formula	symmetry	system	functional	remark	result
β-Si3N4	P63/m	Ge on Si's site next to interstitial H, charge -1, atom: N with 2 Si at 1.70 Å and 1 Ge at 2.03 Å, 1.8 Å from the defect	PBEsol ΔSCF on r²SCAN geometries	such values missed their lab check	N 1s core-level shift relative to the same site in the perfect crystal -1.48 eV; ΔEB(N 1s) relative to the perfect-crystal N site average -1.38 eV
substitutional B at the Mo site 2.4 Å below the Si-terminated (10-11) surface of hexagonal MoSi2	-	structural relaxation displaces boron from the site	r²SCAN+rVV10 on rescaled rev-vdW-DF2 geometries	the same calculation in rev-vdW-DF2 missed its lab check on pure metals; metastable, as the impurity lies lower away from the site	ΔE for host + BH3(g) → host with B in place of one Mo + 3/2 H2(g) + Mo(s) 3.12 eV
oxygen vacancy in 1:3:6 amorphous In-Ga-Zn oxide (In:Ga:Zn cation ratio)	-	-	HSE06 (relaxed in HSE06)	a learned potential made the glass; not checked against measurements; the RPA puts such levels lower in energy	standard deviation over samples of the +2/0 transition level, between each charge's most stable site 0.12 eV
the reaction Al(CH3CH(CH2)CH3)Cl2* → AlCl2* + CH3CH(CH2)CH3* on Al-terminated RuAl(100)	-	-	RPBE//rev-vdW-DF2	-	forward activation barrier from the adsorbed reactant 1.11 eV; TS energy vs. gas-phase reactant -0.09 eV
AlF adsorbed on Al-terminated Al3Ta(110)	-	-	optB88-vdW//rev-vdW-DF2	the same calculation in rev-vdW-DF2 missed its lab check	binding energy to the surface (negative if bound) -1.19 eV; formation energy, ΔE_form, using solid Al, HF gas and H2 gas as references -1.34 eV
a-InGaZnO4 model prepared by cooling at 3 K/ps	-	O atom (of a hydroxyl; neighbours Ga at 1.95 Å (which has 5 O), In at 2.14 Å (6 O); H at 0.982 Å; 0.98 Å from the defect) at interstitial H (charge +1; as a hydroxyl; nearest metals Ga at 2.3 Å, Ga at 2.7 Å, In at 2.8 Å, Zn at 2.9 Å and In at 3.0 Å)	r2SCAN	not checked against measurements; a learned potential made the glass; includes a lasting rearrangement of the glass; without the cell's charged background, about 0.2 eV higher per unit of positive charge; with the core hole its sign may differ	initial-state ΔBE(O 1s) vs. the O mean in the defect-free film 0.22 eV; ΔEB(O 1s, initial state) with respect to the same site in the defect-free cell 0.86 eV
the Pd adatom on Pd-terminated Fe2P-type Pd2Si(11-20)	-	ideal cut, lowest-energy termination	RPBE	the same calculation in r2SCAN missed its lab check on pure metals' adatoms; a lower path may exist; this ideal face wouldn't be stable in equilibrium; the crystal distorts easily, so it may depend on the cell	migration energy perpendicular to [001] 1.06 eV
wz-GaN with a cation-site Y concentration of 33.3%	-	(0001)-oriented film at +3% biaxial strain, single Ga32Y16N48 special quasirandom structure	r²SCAN+rVV10	-	mean qB(Ga) 1.60 e; mean qB(Y) 2.00 e; mean qB(N) -1.73 e
amorphous SiO2 surface with an OH density of 4.1 nm⁻²	-	reaction Ru(tmm)(CO)3 → Ru(tmm)(CO)2* + CO (Ru(tmm)(CO)3 = tricarbonyl(trimethylenemethane)ruthenium) at a full inhibitor layer of trimethoxy(propyl)silane (bound by Si(nPr)(OMe)3 + H* → SiC5H13O2* + CH4O; 2.8 per nm²), less one molecule per cell,, 10 Pa gas pressure, 1.45 nm² cell	transition-state theory on ωB97M-V//r²SCAN+rVV10	not checked against measurements; an unconfirmed saddle; one patch of a glass that a learned potential made; the separated products may be too high; the slab has a lower form; with estimated vibrations	log10 of the net turnover frequency in s⁻¹ at 150 °C, neglecting competing reactions -11.6; log10 of the net turnover frequency in s⁻¹ at 250 °C, neglecting competing reactions -9.7; log10 of the net turnover frequency in s⁻¹ at 350 °C, neglecting competing reactions -8.4
one Ru adatom on free-standing monolayer 1H-MoS2 with a 21.8° pentagon/heptagon tilt grain boundary (Mo-Mo bonded)	-	as adsorbed	r²SCAN+rVV10	-	Bader effective charge of Ru, positive for electron loss 0.08 e; Ru magnetic moment (Hirshfeld) 0.59 μ_B; net magnetic moment (spin) 0 μ_B; minimum Ru–S separation 2.37 Å; minimum Ru–Mo separation 2.42 Å
H adatom on a bare Cu(100) slab	-	adsorbate density 0.99 nm^-2	RPA@PBEsol//r²SCAN+rVV10	-	ΔE_ads (negative means binding) -2.44 eV
baddeleyite-type HfO2	-	Mo-for-Hf substitution (Mo_Hf), Δμi = 0 for all elements, relative to the elemental phases	rev-vdW-DF2 with HSE06 band edges	not checked against measurements	E_form (EF at midgap) 5.76 eV; most stable charge state with the Fermi level at midgap 1 e